{"compound": "diffusion of the interstitial O along the coincidence interface of tetragonal MoSi2(110) with Si-terminated 3C-SiC(111)", "system": "near-coincidence 4:9 cell, rotated through 0.1°, SiC layer under -2% and -2.3% in-plane strain", "method": "DFT (PBEsol)", "remark": "the same calculation in r2SCAN missed its lab check; an idealized interface", "defect segregation energy, E_seg, from the MoSi2 bulk to the boundary (negative for attraction) [eV]": -4.03}
{"compound": "aqueous cleavage of the Si-Sb bond of SiH2(OH)-SbH2 (a cluster model of antimony-doped silicon) by OH⁻ with N(CH3)4⁺", "system": "with 3 extra waters treated explicitly, 1 mol L⁻¹ preassembled etchant, direct pathway involving no adduct", "method": "r2SCAN-D4/SMD//B3LYP-D4", "remark": "this method missed its lab check", "Gibbs free energy barrier at 25 °C (largest rise from the reactants or any preceding minimum) [kJ mol⁻¹]": 53.1, "common logarithm of the transition-state theory (TST) rate per bond per second with 1 molar pre-associated etchant at 25 °C": 3.5}
{"compound": "cubic GaAs", "space_group": "#216", "system": "Ni_Ga substitutional defect at a 30° Shockley partial with As core, Burgers vector 1/6⟨112⟩, line along ⟨110⟩, glide plane (111), core structure: glide set, with its core atoms paired along the line, one defect per 16.0 Å of line", "method": "r2SCAN meta-GGA", "remark": "this method missed its lab check in Si", "defect–dislocation interaction energy at defect charge q = 0, with attraction counted as positive [eV]": 0.50}
{"compound": "(0001) face of beta-Si3N4 bearing 6.0 fluorine atoms and 6.0 NH per square nanometer", "system": "ligand transfer F* + HBr → Br* + HF, which hands Br to a top Si atom (originally bonded to 3 N and 1 F), 1.50 nm² surface cell", "method": "transition-state theory on HSE06-D3(BJ)//r2SCAN+rVV10", "remark": "r2SCAN+rVV10 missed its lab check on barriers", "log10 of the rate per vacant site in s⁻¹ for barrier crossing from the gas phase, 1 Torr and 150 °C": -20.5, "log10 of the rate per vacant site in s⁻¹ for barrier crossing from the gas phase, 1 Torr and 250 °C": -16.1, "log10 of the rate per vacant site in s⁻¹ for barrier crossing from the gas phase, 1 Torr and 350 °C": -13.1, "log10(k/s⁻¹) from the adsorbed state at 150 °C": -14.2, "log10(k/s⁻¹) from the adsorbed state at 250 °C": -9.4, "log10(k/s⁻¹) from the adsorbed state at 350 °C": -6.0}
{"compound": "amorphous In-Ga-Zn oxide (In:Ga:Zn = 5:1:6)", "system": "O atom (of a hydroxyl; neighbours In at 2.24 Å (which has 6 O), In at 2.28 Å (6 O), In at 2.34 Å (6 O); H at 0.996 Å; 1.0 Å from the defect) at interstitial H (charge +1; as a hydroxyl; nearest metals Zn at 2.4 Å, In at 2.5 Å, In at 2.6 Å, In at 2.7 Å and In at 3.0 Å)", "method": "r2SCAN with half a core hole", "remark": "such values missed their lab check; a learned potential made the glass; the structure isn't a minimum in HSE06", "ΔE_onset (O K-edge XAS, relative to the same atom without the defect) [eV]": 1.92, "O K-edge absorption centroid shift relative to the same atom without the defect [eV]": 1.68}
{"compound": "zincite (ZnO)", "system": "Bi_Zn, charge +2, spin 1/2, about C3v symmetry, nucleus: O with 4 Zn at 1.98 to 2.07 Å, 3.16 Å from the atom with the most spin", "method": "HSE06 hybrid DFT", "¹⁷O isotropic hyperfine coupling constant [MHz]": -2.95, "¹⁷O dipolar hyperfine coupling T (A∥ = a_iso + 2T) [MHz]": -2.20, "electric quadrupole interaction constant eQV_zz/h of O-17 [MHz]": 0.21, "quadrupole asymmetry parameter": 0.00, "atomic spin population (Voronoi partitioning) [electrons]": 0.011, "integrated p spin density inside the atomic PAW sphere [electrons]": 0.009}
{"compound": "B1 MgO", "system": "Al_Mg–B_Mg complex, most favourable atomic arrangement for each defect charge", "method": "DD-r2SCAN", "remark": "not checked against measurements", "ΔV_rel (q = +2, E_F = E_V) [Å^3]": -0.5, "Ω_rel for q = +2 with E_F at the conduction-band minimum [Å^3]": 20.2, "biaxial strain coefficient of the defect formation energy ((001) plane, tensile positive), lowest value over all orientations, charge state +2, Fermi energy at the valence-band edge [meV/%]": 2, "(dE_f/dε_∥)_max over orientations, (001) biaxial strain, tension positive, q = +2, E_F = E_VBM [meV/%]": 20, "strain derivative of the defect formation energy for uniaxial stress along [110] (tensile strain positive), charge state +2, E_F at the VBM, minimum over defect orientations [meV/%]": -26, "maximum strain derivative of the defect formation energy over orientations, uniaxial tension along [110], charge state +2, Fermi level at the VBM [meV/%]": 45}
{"compound": "the gas-phase ligand exchange IrCl(CO)3 + Si2H6 → IrH(CO)3 + SiH3SiH2Cl", "method": "transition-state theory with Eckart tunneling on r2SCAN-D4//ωB97X-D3(BJ)", "remark": "not checked against measurements", "decadic logarithm of the reaction rate constant in cm³ per molecule per second at 100 °C in the high-pressure limit": -19.7, "decadic logarithm of the reaction rate constant in cm³ per molecule per second at 200 °C in the high-pressure limit": -18.7, "decadic logarithm of the reaction rate constant in cm³ per molecule per second at 300 °C in the high-pressure limit": -18.1, "decadic logarithm of the reaction rate constant in cm³ per molecule per second at 400 °C in the high-pressure limit": -17.6}
{"compound": "ordered Hf0.5Zr0.5O2", "space_group": "#7", "system": "Au_Hf, polar orthorhombic phase, Hf and Zr in alternate (001) planes, charge 0, spin 1/2, about C1 symmetry, nucleus: Au with 5 O at 2.00 to 2.20 Å, part of the defect, 2.2 Å from the atom with the most spin", "method": "DD-PBE0 on HSE06 geometries", "atomic spin population (Voronoi partitioning) [electrons]": 0.338}
{"compound": "cubic AlSc", "space_group": "#221", "system": "chromium diffusion via vacancies, on the Al sublattice, in a pair with one Al vacancy", "method": "r2SCAN meta-GGA", "remark": "this method missed its lab check; the whole cell distorts, so it may depend on the cell's size; an upper bound", "activation energy of diffusion at a fixed vacancy concentration [eV]": 2.84}
{"compound": "wurtzite AlN", "space_group": "P63mc", "system": "Hf on Al's site next to Sc on Al's site, charge 0, spin 1/2, about C1 symmetry", "method": "PBEsol on HSE06 geometries", "combined contribution of all aluminum atoms to the net spin magnetisation [electrons]": 0.19, "combined contribution of all hafnium atoms to the net spin magnetisation [electrons]": 0.25, "combined contribution of all nitrogen atoms to the net spin magnetisation [electrons]": 0.28, "combined contribution of all scandium atoms to the net spin magnetisation [electrons]": 0.29}
{"compound": "GaAlSb2", "space_group": "P-4m2", "system": "Cr on Ga's site, an ordered alloy, with the pure elements as reservoirs", "method": "HSE06 hybrid DFT", "remark": "a hybrid suits this metal reservoir poorly; not checked against measurements", "defect formation energy E^f for a mid-gap Fermi level [eV]": 1.42, "favored charge state for the Fermi level at the gap center [e]": -1, "formation energy at the VBM for charge state 0 [eV]": 1.60, "formation energy at the VBM for charge state -1 [eV]": 1.96, "formation energy at the VBM for charge state -2 [eV]": 3.01}
{"compound": "alpha-Al2O3", "system": "Ca_Al–Cl_O complex, defect charge of 0", "method": "r2SCAN meta-GGA", "remark": "such values missed their lab check", "O 1s ΔBE (initial state, defective minus perfect crystal, 2-atom average at 2.2 Å from the defect center) [eV]": -0.72, "O 1s ΔBE (initial state, defective minus perfect crystal, 2-atom average at 2.3 Å from the defect center) [eV]": -0.57, "O 1s XPS binding energy shift from the pristine host (initial-state approximation, one atom 2.7 Å away from the defect center) [eV]": 0.06, "O 1s XPS binding energy shift from the pristine host (initial-state approximation, one atom 3.1 Å away from the defect center) [eV]": -0.88, "O 1s ΔBE (initial state, defective minus perfect crystal, 2-atom average at 3.4 Å from the defect center) [eV]": 0.03, "O 1s ΔBE (initial state, defective minus perfect crystal, 2-atom average at 3.7 Å from the defect center) [eV]": 0.11}
{"compound": "initially bare Ge(100), with buckled dimers (p(2×2)), after adsorbing 9.4 Cl per nm²", "system": "1.28 nm² cell", "method": "r2SCAN+rVV10", "remark": "a rebuilt layer, which a real surface needn't reach", "number of severed backbonds in the slab cell": 6}
{"compound": "ZnF2(110)", "system": "reaction Zn(N2H4)* + N2H4(g) → Zn(N2H4)2* at a top Zn atom (originally bonded to 5 F), 1.65 nm² cell", "method": "ωB97M-V//r2SCAN+rVV10", "remark": "not checked against measurements; a state may be metastable", "ligand-uptake reaction energy [eV]": -0.73}
{"compound": "the gas-phase reaction W(CO)5(NMe3) → W(CO)5 + NMe3", "method": "PBE0-D3(BJ)", "remark": "this method missed its lab check", "entropy of reaction, ΔS_rxn (T = 298 K, P = 1 bar) [J/(mol K)]": 165}